First-principles data

When an O atom (bonded to 1 In and 2 Ga; 2.46 Å from the defect) at an O vacancy with one H 4.2 Å away (charge -1; as H on metal; the missing O was bonded to 2 In and 2 Ga; the metals nearest to the vacant site are In at 1.6 Å, Zn at 1.8 Å, Ga at 1.9 Å, Ga at 3.1 Å and Ga at 3.6 Å) in non-crystalline In–Ga–Zn oxide with [In]:[Ga]:[Zn] = 2:3:1 is calculated with HSE06 on r2SCAN geometries (remark: such values missed their lab check; a learned potential made the glass; it may ionize in a larger cell; metals trap two of the electrons, and in HSE06 such forms are almost never as stable as charge +1), the quadrupole coupling C_Q of ¹⁷O is 5.71 MHz.
When a Zn atom (bonded to 3 O; to 4 O without the defect; 1.99 Å from the defect) at an O vacancy (charge 0; the missing O was bonded to 1 In and 3 Zn; nearest metals In at 1.9 Å, Zn at 2.0 Å, Zn at 2.3 Å, Zn at 2.4 Å and In at 2.9 Å) in non-crystalline In-Zn oxide of metal composition In:Zn = 1:1 is calculated with r²SCAN (remark: such values missed their lab check; a learned potential made the glass; it may ionize in a larger cell), the quadrupole coupling C_Q of ⁶⁷Zn is 13.2 MHz and the field-gradient asymmetry η is 0.61.
We ran RPBE//r2SCAN+rVV10 on the reaction 1/2 H2(g) → H(surface) on H-adsorbed rutile SnO$_{2}$(110), 3.1 H nm⁻², from the bare surface (1.29 nm² slab cell) (remark: not checked against measurements; a rebuilt layer, which a real surface needn't reach; electrons probably enter the slab's conduction band, so it's sensitive to the cell and method; sensitive to the slab's thickness) and found that its mean reaction energy (from zero up to this coverage) is -0.99 eV and its mean reaction energy (from 1.6 per nm² up to this coverage) is -0.95 eV.
We ran r²SCAN on GaAlAs$_{2}$:Be (P-4m2, [Be] = 6.8×10²⁰ cm⁻³, 6.25% of Ga sites) (neutral dopants arranged periodically in an ordered alloy, fixed undoped r2SCAN cell, without spin-orbit interaction) (remark: not checked against measurements) and found that its shift on doping of the lowest level into which the conduction band edge splits is 0.036 eV, its spectral weight of the lowest level into which the conduction band edge splits is 50 %, its shift on doping of the second-lowest level into which the conduction band edge splits is 0.077 eV, its spectral weight of the second-lowest level into which the conduction band edge splits is 27 %, its shift on doping of the third-lowest level into which the conduction band edge splits is 0.202 eV and its spectral weight of the third-lowest level into which the conduction band edge splits is 18 %.
When $\mathrm{Se_{Ge}}$ in Ge (germanium) (ground-state structure at each charge state q) is calculated with r²SCAN, the isotropic principal value of the elastic dipole (positive if it expands the crystal) (charge +2, Fermi level at the valence band top) is 4.7 eV.
When the band of the bend of OH bonded to two Al (the 4th highest in wavenumber of 4 such; one mode per cell) at the reacting site after the step O-H* + HfCl4 → O-HfCl3* + HCl on Al$_{2}$O$_{3}$ (amorphous, surface OH: 7.2 nm⁻²) (1.1 nm² per periodic cell) is calculated with GGA-PBEsol (remark: not checked against measurements; one small patch, and a learned potential made the glass; other bonds also changed, which the equation doesn't show; the product may have lower forms), the infrared intensity (per cell, field normal to the surface) is 3.0 km/mol.
We ran r²SCAN on Mn interstitial in a-Al$_{2}$O$_{3}$ (mean of per-cell minimum-energy sites) (remark: not checked against measurements; a learned potential made the glass) and found that its transition level above valence band (+3/+2) is 0.62 eV.
When $\mathrm{Ge_{Mo}}$ in 2H-molybdenum disulfide [#194] is calculated with DD-RSH-CAM, the transition level below conduction band (-1/-2) is 0.55 eV.
When a Ga atom (bonded to 4 O; 3.84 Å from the defect) at an O vacancy (charge +2; the missing O was bonded to 2 Ga and 1 Zn; nearest metals Ga at 2.0 Å, Ga at 2.1 Å, Zn at 2.5 Å, Ga at 3.6 Å and Zn at 3.7 Å) in non-crystalline Ga-Zn oxide of metal composition Ga:Zn = 5:1 is calculated with LAK on r2SCAN geometries (remark: such values missed their lab check; a learned potential made the glass), the quadrupole coupling C_Q of ⁷¹Ga is -20.6 MHz.
When a $\mathrm{V_{Zr}}$-$\mathrm{H_{i}}$ pair in ZrSiO$_{4}$ (zirconium silicate) [#141] (charge -3, atom: O with 1 H at 0.98 Å, 1 Si at 1.64 Å and 1 Zr at 2.27 Å, 1.0 Å from the defect) is calculated with r²SCAN, the Bader charge of O (ground state) is -1.50 e and the change in the Bader charge of O (from the perfect crystal) is -0.02 e.
When $\mathrm{Au_{i}}$ in rhombohedral lanthanum aluminate [#167] is calculated with HSE, the distance from the Au atom to its nearest neighbour, O (charge +3) is 1.95 Å, the distance from the Au atom to its nearest neighbour, O (charge +2) is 2.06 Å and the distance from the Au atom to its nearest neighbour, O (charge +1) is 1.99 Å.
We ran r²SCAN on cleavage fracture on a (100) plane decorated with Ir_Ti substitutional defects in TiN (titanium nitride) [#225] (Ir coverage 2.79 nm⁻², i.e. 1 per 4 surface primitive cells, neutral supercell, 2.12 Å interplanar spacing at the cut, both fracture faces terminated by Ti and N) (remark: not checked against measurements) and found that its change in the rigid work of separation per Ir atom (from the pure crystal's) is -1.33 eV, its peak traction (in rigid separation) is 29.0 GPa and its relative change in the peak traction (from the pure crystal's) is -9.4 %.
We ran r²SCAN on Al on Y's site in cubic Y2O3 [Ia-3] (charge +2, C2 symmetry, atom: the defect's Al, with 4 O as neighbours) and found that its on-site force constant (stiffest axis, with all other atoms held) is 19.7 eV/Å², its on-site force constant (middle axis, with all other atoms held) is 18.6 eV/Å² and its on-site force constant (softest axis, with all other atoms held) is 16.5 eV/Å².
When the gas-phase protolysis BBr3 + CH3SH → BBr2SCH3 + HBr is calculated with PBE0-D3(BJ)//ωB97X-D3(BJ) (remark: the same calculation in ωB97M-V missed its lab check on activation energies), the activation enthalpy at 298 K (from separated reactants, singlet path) is 23.3 kJ/mol.
When C diffusion in θ-CuAl$_{2}$ toward the Al-terminated (001) surface (1.4 C nm⁻², initial state: lowest-energy site 2.15–5 Å deep, final state: lowest-energy site ≤ 2.15 Å deep) is calculated with rev-vdW-DF2 + harmonic transition-state theory (remark: not checked against measurements), the log10 of the rate constant in s⁻¹ (200 °C) is 7.2, the log10 of the rate constant in s⁻¹ (300 °C) is 8.2 and the log10 of the rate constant in s⁻¹ (400 °C) is 9.0.
When Cl on the Cu sublattice at the coincidence-matched interface of Al-terminated θ-CuAl$_{2}$(001) and bilayer graphene (area per solute 1.08 nm², commensurate at 3:20 surface cells, twist angle of 15°, in-plane strains of 3.5% and -0.4% in the graphene) is calculated with r2SCAN+rVV10 (remark: not checked against measurements; an idealized interface, with no sites tried inside the graphene; the solute relaxes over 1 Å off that site), the segregation energy from its most stable form, off the lattice sites beside an empty Cu site, in bulk CuAl2 (negative if bound) (most stable site) is -2.46 eV.